Computed values

Formula & Symmetry & Case & Method & Remark & Result \\
\hline
FrK$_2$As & Fm$\bar{3}$m & Cs dopant on a K site (Cs$_{K}$), 1 in 16 & r²SCAN & - & unit cell dimension a 8.419 Å; average distance from the impurity site to the 8 nearest atoms 3.745 Å; change in cell volume per atom 1.596 % \\
NaLiMnBr$_2$Cl$_2$ & Pm & - & HLE16 & - & magnetic moment 0.71 μB per atom \\
TiNbFe4 & P-3m1 & (10-10) surface, 4.0 Å film & r²SCAN & doubtful: it includes the strain energy of another functional's geometry & surface energy 2.49 J/m² \\
In$_4$Al$_4$As$_5$Sb$_3$ & Cm & neutral Al-on-As antisite defect (Al$_{As}$) (site 3 of 5), 32-atom cell & GGA-PBEsol & doubtful: it relaxed to a cell whose proportions differ from the given one's by over 8% & calculated electronic gap between occupied and empty levels 0.000 eV \\
SrNi$_2$Ga$_2$ & - & thin (101)-oriented layer, about 12 Å thick (on the ordered crystal's own axes) & HSE & - & WF 4.11 eV \\
Ca2Pt2Sn & Immm & (100) surface, 6.7 Å film & HSE & doubtful & near-Fermi-level density of states (DOS, window half-width ≈ 0.2 eV) 0.479 states/eV per atom \\
Al$_2$BAs$_3$(010) surface & Imm2 & 11.4 Å film & HSE12 & - & ionization potential 5.20 eV \\
Ni2Au3CuSn6 & P-31m & - & GGA-PBEsol & - & formation energy per atom -0.24 eV/atom \\
Hf$_3$TaNi$_2$ & Fmm2 & - & GGA-PBEsol & - & near-Fermi-level density of states (DOS, window half-width ≈ 0.4 eV) 0.991 states/eV per atom \\
PbGe2Br6 & C2/m & sheet, 2 layers & r²SCAN & - & electron affinity 4.12 eV \\
HfTe$_5$ & Cmcm & Sn dopant on a Hf site (Sn$_{Hf}$), 1 in 6 & HSE & doubtful: it includes the strain energy of another functional's geometry & substitution energy E$_{sub}$ 4.06 eV \\
Sn7Ge6Si3 & Pm & neutral Ge vacancy (site 4 of 6), 32-atom cell & r²SCAN & - & average nearest-neighbor outward relaxation at the defect site -0.517 Å; maximum host-atom displacement Δr$_{max}$ 2.332 Å \\
SrTiSn$_3$ & P6$_3$/mmc & Nb dopant on a Ti site (Nb$_{Ti}$), 1 in 6 & GGA-PBEsol & - & substitution energy E$_{sub}$ 0.42 eV \\
Ba$_2$SrMgO & P4/mmm & K dopant on a Ba site (K$_{Ba}$), 1 in 12 & PET-OMAD-S (machine-learned potential) & - & substitution energy E$_{sub}$ 0.69 eV \\
MgCo3Al2 & P4/mmm & (110) surface, 6.1 Å film & GGA-PBEsol & - & surface energy 2.26 J/m² \\
HfNbIn & I4mm & neutral Hf-on-In antisite defect (Hf$_{In}$), 27-atom cell & r2SCAN+D3(BJ) & - & near-Fermi-level density of states (DOS, window half-width ≈ 0.4 eV) 0.877 states/eV per atom \\
SnGeSi4N8 & I-4 & neutral Si-on-N antisite (next to 2 Si), 28-atom cell & GW (G0W0 from r2SCAN) & - & calculated largest eigenvalue gap in the neighborhood of the Fermi level 1.417 eV; calculated electronic gap between occupied and empty levels 1.339 eV \\
roterbärite (CuPdBiSe$_3$) & - & (010) surface plane, 7.9 Å film & HSE12 & - & ionization potential 5.85 eV \\
Ca$_2$BN$_2$F(001) surface & Pnma & 9.9 Å film & r²SCAN & - & ionization potential 4.54 eV \\
In$_4$GaP$_4$Sb(010) surface & Imm2 & 8.4 Å film & LDA & - & electron affinity 4.30 eV \\
InSnSb(11$\bar{2}$0) surface & P3m1 & 4.3 Å film & r2SCAN+SOC & doubtful: it includes the strain energy of another functional's geometry & surface energy 0.36 J/m² \\
LuInI6 & C2 & sheet, 2 layers & mBEEF & - & ionization potential 7.02 eV \\
TiRuO3 & P21/m & (100) surface, 10.4 Å film & r²SCAN & - & ionization potential 5.63 eV \\
Sc$_5$SiS$_5$(100) surface & C2/m & 11.0 Å film & BEEF-vdW & - & calculated VBM–CBM gap 0.00 eV \\